Computed values

Al4Sc2C3O3 (P-6m2) | TASK | TASK-calculated energy separation between the lowest direct gap and the fundamental gap: 1.06 eV
BaAu6O4 (Fm-3m) | TASK | TASK-calculated energy separation between the lowest direct gap and the fundamental gap: 0.01 eV
SnAlF5 (P2_1) | TASK | TASK-calculated energy separation between the lowest direct gap and the fundamental gap: 0.03 eV
KTaO2 (R3m) | TASK | TASK-calculated energy separation between the lowest direct gap and the fundamental gap: 0.00 eV
KZnAlS3 (Cc) | TASK | TASK-calculated energy separation between the lowest direct gap and the fundamental gap: 0.06 eV
MgSi2C2 (P-6m2) | TASK | TASK-calculated energy separation between the lowest direct gap and the fundamental gap: 1.98 eV
In4S3 (Pnnm) | TASK | TASK-calculated energy separation between the lowest direct gap and the fundamental gap: 0.00 eV
GaPSe4 (I-4) | TASK | TASK-calculated energy separation between the lowest direct gap and the fundamental gap: 0.40 eV
SiP (R-3c) | TASK | TASK-calculated energy separation between the lowest direct gap and the fundamental gap: 0.19 eV
ZnGa2GeN4 (I-42m) | TASK | TASK-calculated energy separation between the lowest direct gap and the fundamental gap: 0.00 eV
Sc3Al3C2O5 (P63/mmc) | TASK | TASK-calculated energy separation between the lowest direct gap and the fundamental gap: 0.69 eV
La2ZrTiO4N2 (Pc) | TASK | TASK-calculated energy separation between the lowest direct gap and the fundamental gap: 0.05 eV
WZr3S8 (P312) | TASK | TASK-calculated energy separation between the lowest direct gap and the fundamental gap: 0.40 eV
Ga2AgAsS2 (Cmc2_1) | TASK | TASK-calculated energy separation between the lowest direct gap and the fundamental gap: 0.00 eV
Zr2Se3S3 (Pm) | TASK | TASK-calculated energy separation between the lowest direct gap and the fundamental gap: 0.10 eV
Cu2LiSi3P3S3 (P3_1) | TASK | TASK-calculated energy separation between the lowest direct gap and the fundamental gap: 0.45 eV